First-principles data

Q: What does r2SCAN-D4/SMD//B3LYP-D4 give for the aqueous cleavage of the Si-H bond of Si(OH)-H on an edge of a ten-atom cage cut from silicon and capped with H, as on a (100) face (a cluster model of silicon) by HF with H3O⁺ (3 further explicit waters, etchant at 1 mol/L, its parts already together, associative path) (remark: this method missed its lab check)?
A: The ΔG‡ at 25 °C (maximum rise in G from the reactants or any prior minimum) is 61.9 kJ/mol and the base-10 logarithm of the per-bond Eyring rate in s⁻¹ at 25 °C and a pre-associated etchant concentration of 1 mol L⁻¹ is 1.9.

Task: estimate the ωB97M-V/SMD//B3LYP-D4 result for aqueous HF2⁻ attack on the In-O bond joining In(OH)2(H2O) and OZn(OH)(H2O)2 in a cluster model of an In/Ga/Zn/Sn oxide like IGZO or ITO (pathway other than the lowest located, new ligand first coordinates at the metal center, 3 additional waters treated explicitly, 1 molar etchant) (remark: this method missed its lab check; the metal has fewer neighbors than in many solids, so may react far more easily than its film; the metal may hold too few waters; ωB97M-V's barriers on metals are below measured ones; forms with a further bridge, which can be much lower, were left out).
Answer: ΔG‡ at 25 °C (maximum rise in G from the reactants or any prior minimum) 35.1 kJ/mol